Computed values

HSEsol run on Mg₄Pt₂Ag(0001) (R-3m), t_film = 14.2 Å (remark: doubtful: it includes the strain energy of another functional's geometry) finished: surface energy = 1.0 J/m2